{"compound": "aluminum nitride", "system": "native nitrogen interstitial complexed with substitutional scandium on the aluminum site (N_i–Sc_Al), charge +1, spin 1, about Cs symmetry, nucleus: Al with 4 N at 1.83 to 1.86 Å, 1.83 Å from the atom with the most spin", "method": "HSE", "remark": "the isotropic part lacks core polarization", "isotropic component of the aluminum-27 hyperfine interaction [MHz]": 13.4, "²⁷Al anisotropic hyperfine constant b (A∥ = a + 2b) [MHz]": 4.75}